First-principles data

Nb4HfN5 in C2/m, monoclinic
functional: r2SCAN meta-GGA
mean distance d_avg of the 6 nearest atoms from the Hf site: 2.183 Å